Simulation summary

Within r²SCAN, ZrSi3 in Cmcm is found to have a volumetric mass density of 4.40 g/cm^3, a decomposition energy (negative if stable) of 100 meV/atom, an atomisation energy per atom of 5.32 eV per atom and a density of states at the Fermi level of 0.22 per eV per atom.

the SnS2/MoO3 vdW heterojunction was studied in r2SCAN+rVV10 with HSE06 band edges, where its CBO (SnS2 relative to MoO3) equals 1.47 eV.

P63/mmc Ru(0001) on P-3m1 MgO2H2(0001) was studied in r2SCAN+rVV10 (remark: this method failed a lab check: work of separation), where its W_sep equals 0.478 J/m^2.

Within r2SCAN+rVV10, a film of KF(100) [Fm-3m] on Y3TaO7(010) [C2221] is found to have a W_sep of 0.594 J/m^2, a closest atomic contact across the interface of 2.24 Å and an interface dipole Δ of -2.22 eV.

Within r2SCAN+rVV10 with HSE06 band edges, a BaTe(100) [Fm-3m]/SrGd2O4(001) [Pnma] junction (remark: 4f levels left out) is found to have a VBO (BaTe relative to SrGd2O4) of 1.54 eV and a CBO (BaTe relative to SrGd2O4) of -1.51 eV.

Within r2SCAN+rVV10, Im-3m W(110) on Fd-3m SrPd2(110) is found to have a W_sep of 3.49 J/m^2, a closest atomic contact across the interface of 2.49 Å and a contact potential difference Φ(W) − Φ(SrPd2) of 1.09 eV.

Within r2SCAN+rVV10 with HSE06 band edges, a CdS(11-20) [P63mc]/MgCl2(0001) [P-3m1] junction is found to have a VBO (CdS relative to MgCl2) of 2.37 eV and a CBO (CdS relative to MgCl2) of -2.44 eV.

Co8N in #225 was studied in r²SCAN, where its largest atomic magnetic moment equals 2.12 μ_B, its volume magnetization μ0M equals 1.70 T, its magnitude of the spin polarisation P at the Fermi energy equals 68 % and its ferromagnetic stabilization energy relative to the lowest competing magnetic order equals 63 meV per magnetic atom.

Within r2SCAN+rVV10, a film of Al2TiO5(010) [Cmcm] on GaAs(110) [F-43m] is found to have a W_sep of 0.252 J/m^2, a closest atomic contact across the interface of 1.96 Å and an interface dipole Δ of 0.332 eV.

I41/amd TiO2(112) on P4/nmm Bi2OS2(001) was studied in r2SCAN+rVV10 with HSE06 band edges, where its VBO (TiO2 relative to Bi2OS2) equals -2.18 eV and its CBO (TiO2 relative to Bi2OS2) equals 0.474 eV.

a film of Ca2SnO4(010) [Pbam] on MoS2(0001) [P63/mmc] was studied in r2SCAN+rVV10, where its W_sep equals 0.601 J/m^2, its closest atomic contact across the interface equals 3.06 Å and its interface dipole Δ equals -0.913 eV.

AgPt/a-Al2O3 was studied in r²SCAN (remark: a learned potential made the glass), where its workfunction of the detached gate metal equals 4.20 eV and its work of separation W_sep without relaxation equals 0.745 J/m^2.